Calculated properties

K3NaH4 (Pm-3m) by DFT-PBEsol => volume per atom 20.0 Å³/atom
(0001)-oriented C40 titanium disilicide surface, 8.7 Å thin film by DFT-HSE06 => calculated band gap 0.00 eV; vs measured: bulk TiSi2 (face-centred orthorhombic, Fddd): band gap = 0 eV (a metal, no gap)
CaFePC (P4/nmm, no. 129) by DFT-PBEsol => volume per atom 14.0 Å³/atom
Ga4AlPSb4 (R3m, no. 160), Zn replacing Ga (site 3 of 4), 1 out of 12 by DFT-r2SCAN => average DOS within approximately ±0.4 eV of the Fermi level 0.135 states/eV per atom
Ti9ZnIn2 (P4/mmm, no. 123), neutral Zn-on-Ti antisite (site 2 of 4), supercell of 24 atoms by DFT-PBEsol => average DOS within approximately ±0.4 eV of the Fermi level 1.233 states/eV per atom
RbCu2VS4 (Ama2, no. 40), Cs replacing Rb, 1 out of 4 by DFT-HSE06 => lattice parameter a 7.555 Å, cell length b 18.77 Å, lattice parameter c 5.451 Å, mean distance between the dopant and its 19 nearest neighbours 3.984 Å, ΔV/V (per-atom volumes) 1.459 %
Ti3AlC2 (titanium aluminium carbide 312) (P63/mmc, no. 194), Sb replacing Al, 1 out of 8 by DFT-PBEsol => substitutional energy -0.82 eV
LiAlSe2 (I-42d), (110) surface, 4.1 Å film by DFT-HSE06 => ionization energy 6.87 eV
CaRhBi2 (P4/nmm), (101) surface, 8.2 Å film by rev-vdW-DF2 => WF 4.07 eV
Sn2PtS6 (C2/m), sheet, 1 layer by rev-vdW-DF2 => formation energy per atom -0.43 eV/atom
CrMnO4 (Cmcm), In substituting for Cr, 1 in 6 by DFT-r2SCAN (remark: not the ground state; doubtful) => cell length b 8.106 Å, lattice parameter c 6.312 Å, ΔV/V (per-atom volumes) -1.310 %
(100)-oriented Ru2AlP surface (Cmcm, no. 63), 7.7 Å thin film by r2SCAN+rVV10 => WF 4.38 eV
wurtzite zinc monosulfide (P63mc, no. 186), Ru replacing Zn, 1 out of 18 by EV93 (remark: doubtful: a missing or small moment may come from starting with too little spin, or none) => M_tot per cell 2.007 Bohr magnetons, largest local magnetic moment (spin contribution) 1.355 Bohr magnetons
Cs4Au2AsP (Amm2, no. 38) by DFT-r2SCAN => volume per atom 36.2 Å³/atom
CdCN2 (cadmium carbodiimide) (I-42d, no. 122), (110)-oriented surface, 3.4 Å thin film by r2SCAN+D3(BJ) => ionization energy 5.57 eV
(10-10)-oriented Y3AsS2 surface (P-3m1, no. 164), 3.4 Å thin film by DFT-r2SCAN (remark: doubtful) => average DOS within approximately ±0.2 eV of the Fermi level 0.099 states/eV per atom